| crystal | space group | system | experiment | method | result |
|---|---|---|---|---|---|
| rhombohedral Al8C3N4 | R-3m | - | density 3.05 g/cm³ | r²SCAN+rVV10 | density 3.11 g/cm³; energy above competing phases 116 meV/atom; cohesive energy 5.70 eV/atom; states at Fermi level 0.09 per eV per atom |
| tetragonal Cl4Cs2FPt | P4/mmm | - | - | r²SCAN+rVV10 | density 4.24 g/cm³; energy above competing phases 54 meV/atom; cohesive energy 3.47 eV/atom |
| Ho2CuSb4 | Pccm | - | - | r²SCAN+rVV10 | density 8.55 g/cm³; energy above competing phases 17 meV/atom; states at Fermi level 0.36 per eV per atom |
| cubic Hg2LuY | Fm-3m | - | - | PBE | density 10.97 g/cm³; energy above competing phases 0 meV/atom; cohesive energy 2.67 eV/atom; states at Fermi level 0.77 per eV per atom |
| CaTh2Cu2P4 | R-3m | - | - | r2SCAN | density 6.52 g/cm³; energy above competing phases 22 meV/atom; cohesive energy 5.13 eV/atom |
| tetragonal thorium nitride chloride | P4/nmm | - | - | r²SCAN+rVV10 | density 8.10 g/cm³; energy above competing phases -327 meV/atom; cohesive energy 6.67 eV/atom |
| tetragonal BaCdLa2O5 | I4/mcm | - | - | r2SCAN | density 6.83 g/cm³; energy above competing phases 52 meV/atom; cohesive energy 5.70 eV/atom |
| orthorhombic antimony selenide | Pnma | - | density 5.81 g/cm³ (orthorhombic), cohesive energy 2.82 eV per atom (heats of formation) | r²SCAN+rVV10 | density 5.74 g/cm³; energy above competing phases -51 meV/atom; cohesive energy 3.03 eV/atom |
| Rb2PtCl4F2 | I4/mmm | - | - | r²SCAN+rVV10 | density 4.20 g/cm³; energy above competing phases 43 meV/atom; cohesive energy 3.45 eV/atom |
| Ca2AcSbO6 | Pc | - | - | r2SCAN | density 6.22 g/cm³; cohesive energy 5.64 eV/atom |
| orthorhombic Li2O15Si7 | Aem2 | - | - | r²SCAN+rVV10 | density 2.36 g/cm³; energy above competing phases 23 meV/atom; cohesive energy 6.28 eV/atom |
| cubic Al2MgPt | Fm-3m | - | - | r2SCAN | density 7.49 g/cm³; energy above competing phases 266 meV/atom; cohesive energy 4.15 eV/atom; states at Fermi level 0.50 per eV per atom |
| monoclinic Bi4BrI3 | Cm | - | - | r²SCAN+rVV10 | density 6.82 g/cm³; energy above competing phases 18 meV/atom; cohesive energy 2.38 eV/atom |
| delafossite copper indium oxide | - | - | - | r²SCAN+rVV10 | density 6.45 g/cm³; energy above competing phases 35 meV/atom; cohesive energy 4.48 eV/atom |
| monoclinic MoNaO6V | P2_1/m | - | - | r2SCAN | density 3.78 g/cm³; energy above competing phases -7 meV/atom; cohesive energy 5.48 eV/atom |
| tetragonal gold(I) sulfate | I4_1/a | - | - | r²SCAN+rVV10 | density 8.06 g/cm³; energy above competing phases 86 meV/atom; cohesive energy 3.88 eV/atom |
| rhombohedral CoNiSi4 | R-3m | - | - | r2SCAN | density 5.04 g/cm³; energy above competing phases -20 meV/atom; cohesive energy 5.09 eV/atom; states at Fermi level 0.17 per eV per atom |
| Cs2CN2HCl | Pnma | - | - | r2SCAN | density 3.39 g/cm³; energy above competing phases 35 meV/atom; cohesive energy 4.05 eV/atom |
| tetragonal K4SSe | I4_1/amd | - | - | r2SCAN | density 2.07 g/cm³; energy above competing phases 2 meV/atom; cohesive energy 2.76 eV/atom |
| AuCu3-type Ga3Lu | - | - | - | r2SCAN | density 8.84 g/cm³; energy above competing phases -25 meV/atom; cohesive energy 3.71 eV/atom; states at Fermi level 0.41 per eV per atom |
| monoclinic BaBiPo2Te | P2_1/m | spin-paired calculation | - | r²SCAN+rVV10 | density 7.83 g/cm³; cohesive energy 3.33 eV/atom; states at Fermi level 0.236 per eV per atom |
| orthorhombic CuLuPbSSe2 | Pnma | - | - | r2SCAN | density 7.62 g/cm³; energy above competing phases 24 meV/atom; cohesive energy 4.35 eV/atom |
| orthorhombic Ba3OSn | Imma | - | - | r²SCAN+rVV10 | density 5.65 g/cm³; energy above competing phases -69 meV/atom; cohesive energy 4.27 eV/atom; states at Fermi level 0.02 per eV per atom |
| trigonal C2In2TaTi3 | P3m1 | - | - | r2SCAN | density 7.96 g/cm³; energy above competing phases 2 meV/atom; cohesive energy 5.99 eV/atom; states at Fermi level 0.34 per eV per atom |